compound	case	functional	remark	energy of the transition state less that on the clean surface, both relative to the gas [eV]
the reaction Mo(C6H6)(CO)3* → Mo(cyclo[CCHCHCHCHCH])(CO)3* + H* on Mo(110) precovered with 9.1 NH per nm²	1.75 nm² cell	optB88-vdW//rev-vdW-DF2	the same calculation in rev-vdW-DF2 missed its lab check on clean surfaces' barriers; the barrier may be too high, as the path starts above the reactants' lowest state; counts from the reactant's rearranged layer; the top may be too high, as its layer is in a higher form than the reactant's; it binds differently on the clean surface	1.86
adsorbed HCOOH splitting into adsorbed HCO and OH on Rh(111) predosed with 1.9 (EtCp) per nm²	supercell area of 1.57 nm²	RPBE//rev-vdW-DF2	the clean surface's cell may differ in width	-0.15